Calculated properties

Q: What does one-shot HSE06 on r2SCAN+rVV10 orbitals and geometries give for a free-standing (110) film of 8 cation layers cut from monoclinic (P21/c) HfO2 (with 1 × (O replaced by 2 F) on each face per 38 Å² cell) (remark: not checked against measurements; the k-mesh can miss a band edge)?
A: The χ (bulk CBM, two-surface average) is 3.46 eV.

Task: estimate the one-shot HSE06 on r2SCAN+rVV10 orbitals and geometries result for an unsupported 5-cation-layer Hf0.5Zr0.5O2 (-111) slab cleaved from the monoclinic P21/c phase (Hf and Zr occupying alternate planes, -3% equibiaxial strain, adsorbate-free) (remark: not checked against measurements; the k-mesh can miss a band edge).
Answer: χ (from bulk CBM, face with higher E_vac) 2.67 eV and χ (bulk CBM, lower-E_vac side) 2.59 eV